First-principles data

Q: What does PBEsol give for AuSn (space group P6$_3$/mmc) (constrained to the PtSn lattice)?
A: The nearest-neighbor distance averaged over all atoms is 2.731 Å and the mean bond length between the Au site and its 8 nearest neighbours is 2.737 Å.

Q: What does PBEsol give for GeSi$_3$C (space group Cm) (+3% (001) biaxial strain, out-of-plane dimension fixed)?
A: The nearest-neighbor distance averaged over all atoms is 2.102 Å, the shortest Si–X distance (X in the first shell) is 1.925 Å and the maximum first-shell bond length around silicon is 2.418 Å.